DFT results

rearranged form of bare β-Ga2O3(010), then modified (O replaced by 2 Cl: 0.7 per nm²), recoil ejection of GaCl from the surface, kick along the outward normal to the group GaCl as a whole with ligands that it shared with its neighbours, which has 3 Ga-O and 1 Cl-Ga bonds to the surface and whose Ga lies 0.93 Å below the highest atom, 1.37 nm² cell at 0 K / r2SCAN molecular dynamics (remark: not checked against measurements) / outward E<sub>kin</sub> of GaClO after escape (estimate for 10.31 eV recoil) 0.37 eV / outward E<sub>kin</sub> of GaClO after escape (estimate for 11.03 eV recoil) 1.40 eV